r2SCAN+rVV10 with HSE06 band edges predicts that a silver-site vacancy in AgIn3P2Te2 (P-4m2) (in the growth limit that most favours this defect) has a formation energy with Fermi level in mid gap of 0.11 eV.
r2SCAN gives a Ti2WO6(10-11) slab (P-31m) (outermost layer O, subsurface O and Ti) a tensile surface stress averaged over directions of 0.2 N/m.
r2SCAN predicts that oxygen-vacancy-assisted migration of oxygen-site nitrogen in HfO2 (monoclinic, 1+ charge state) (remark: this method missed its lab check) has a migration barrier (along [1 -1 0]) of 2.29 eV.
HSE06 predicts that a Rb2WO4(001) slab (C2/m) (outermost layer 2 O, subsurface W, from the bulk band edges) has an ionization potential of 7.96 eV.
r2SCAN with HSE06 band edges gives europium at the strontium position in Sr4Ta2O9 (P63/m) (crystallographic site 2b, atomic coordinates (0, 0, 0)) a transition level above valence band (+1/0) of 3.42 eV, a transition level below conduction band (+1/0) of 2.47 eV, a transition level above valence band (0/-1) of 5.40 eV and a transition level below conduction band (0/-1) of 0.49 eV.
r2SCAN+U gives a Ca2MnO4(101) slab (I4/mmm) (outermost layer MnO, subsurface O, from the bulk band edges) an electron affinity of 4.07 eV.
r2SCAN predicts that the (0001) surface of Ni3Pb2S2 (R-3m) (ending in Pb over S and, on the other side, ending in S over Ni3Pb) has a mean surface energy of 0.45 J/m² and a mean tensile surface stress averaged over directions of 1.0 N/m.
r2SCAN+rVV10 with HSE06 band edges predicts that a copper-site vacancy in Cu2CdSnTeSe3 (Cm) has a transition level above valence band (0/-1) of 0.04 eV and a transition level below conduction band (0/-1) of 0.56 eV.